Computed values

Task: estimate the DFT (r2SCAN) result for a-Sr0.9Tb0.1O1.05 deposited on gallium nitride (remark: a learned potential made the glass).
Answer: insulator density 4.718 g/cm³ and insulator's optical permittivity 3.420

Task: estimate the DFT (r2SCAN) result for a-Sc0.6Al0.4O0.91N0.39 deposited on 4H-SiC (remark: a learned potential made the glass).
Answer: insulator density 3.369 g/cm³ and insulator's optical permittivity 4.301

Task: estimate the DFT (r2SCAN) result for a-Al0.8Y0.2O1.5 deposited on germanium (remark: a learned potential made the glass; this method failed its lab check).
Answer: insulator density 3.554 g/cm³ and insulator's optical permittivity 2.969